[MACE-MPA-0 (machine-learned potential)] Sc₂PbHfO₆ (Pmn2₁, #31) (remark: without LO-TO splitting): highest-frequency Γ mode without LO–TO splitting = 616 cm^-1